Crystal  Symmetry  System  Functional  Remark  Average volume per atom [A^3/atom]
ZnTl3AsSe4  P1  +1% biaxial strain in the (001) plane  CHGNet 0.3.0 (machine-learned potential)  doubtful: it relaxed to a cell whose proportions differ from the given one's by over 8%  30.3